DFT results

At the WC level, PtNiSi [F-43m] (under an applied pressure of 10 GPa) shows an average DOS within approximately ±0.2 eV of the Fermi level of 0.562 states/eV per atom and a mean carrier speed at the Fermi energy of 7.087 10⁵ m/s. According to PBE, Ni4N [Pm-3m] (+1% biaxial strain in the (110) plane, other dimensions held) has an average DOS within approximately ±0.2 eV of the Fermi level of 1.609 states/eV per atom, a degree of spin polarisation around E_F of -63.94 %, a largest on-site spin moment of 0.723 Bohr magnetons, a strain energy of 2.748 meV per atom and a mean in-plane normal stress in the tension-positive convention of 4.080 GPa.